{"compound": "MnP-type chromium phosphide(101) slab", "method": "RPBE", "DFT-RPBE adsorption energy Ead of molecularly adsorbed CO [eV]": -1.41}
{"compound": "CaMg₂Pt₃", "space_group": "P6/mmm", "method": "r²SCAN", "cell volume per atom [Å³ per atom]": 18.8}
{"compound": "MgPd₂Si", "space_group": "Pnma", "method": "r²SCAN", "theoretical energy gap [eV]": 0.00}
{"compound": "KMgBi", "space_group": "P4/nmm", "method": "r²SCAN", "net magnetic moment μ [Bohr magnetons per atom]": 0.00}
{"compound": "NiGeTeO₆(0001) slab", "space_group": "P3̄1c", "method": "r²SCAN", "ionization potential [eV]": 6.83}
{"compound": "B20 RhSi", "space_group": "P213", "system": "(201) surface, slab: large", "method": "the study of adsorption in BEEF-vdW (on RPBE's structures)", "BEEF-vdW error estimate for E_ads(H) [eV]": 0.10}
{"compound": "strontium dialuminate (SrAl₄O₇)", "space_group": "C2/c", "method": "HSE", "HSE06 minimum same-k energy spacing from the lowest conduction band to the next near the conduction band minimum (up to 5 eV) [eV]": 2.46}
{"compound": "NbBr₂", "space_group": "C2/m", "method": "r²SCAN+rVV10", "cell volume per atom [Å³ per atom]": 29.4}
{"compound": "cadmium oxide (CdO)", "space_group": "Fm3̄m", "system": "silicon at an interstitial site (Siᵢ)", "method": "a hydrogen-like model (on r²SCAN's band mass)", "remark": "a hydrogen-like estimate", "deepest defect energy level (above the VBM or below the CBM, whichever is closer) [eV]": 0.11}
{"compound": "Ti₆O(0001) slab", "space_group": "P3̄1m", "method": "r²SCAN", "surface energy γ [J m⁻²]": 2.08}
{"compound": "NiGaGe(110) slab", "space_group": "F4̄3m", "system": "non-spin-polarized", "method": "r²SCAN", "work function Φ [eV]": 4.75}
{"compound": "Zr5Sb3S", "space_group": "P63/mcm", "system": "(11-22) surface", "method": "the study of adsorption in HSE06+D4 (starting from r²SCAN's structures)", "ΔE_H* (HSE06+D4) [eV]": -1.10}